Si(100)-(2×1), with one Cl on each dimer atom, etch step (*Si)2(*SiCl)Si• + CHF3(g) → (*Si)2(*SiCl)SiF + CHF2(g) (the dangling bond taking F from CHF3), 1.18 nm² cell
functional: HSE06-D3(BJ)//r2SCAN+rVV10
remark: not checked against measurements
reactant adsorption energy (negative if bound): -0.16 eV
ΔE (separated reactants → separated products): -0.15 eV
ΔE_rxn from isolated reactants to adsorbed products (before desorption): -0.27 eV
E_des of the gaseous product: 0.12 eV

OH-terminated α-cristobalite SiO₂(101), 4.9 single SiOH/nm², reaction O-W(NtBu)2(NMe2)* + H2O → O-W(NtBu)2(OH)* + HNMe2 (co-reactant's ligand exchange; following O-H* + W(NtBu)2(NMe2)2 → O-W(NtBu)2(NMe2)* + HNMe2; the grafted W is bonded to one O of the surface), 1.63 nm² supercell
functional: rev-vdW-DF2//r2SCAN+rVV10
remark: not checked against measurements
adsorption energy before reaction (negative if bound): -0.70 eV
ΔE_rxn from the separated reactants to the separated products: 0.17 eV
energy of the separated products relative to the separated reactants, at the best site found: 0.02 eV
energy of reaction from isolated reactants to adsorbed products, before any product desorbs: -0.67 eV
ΔE_des of the gaseous product: 0.83 eV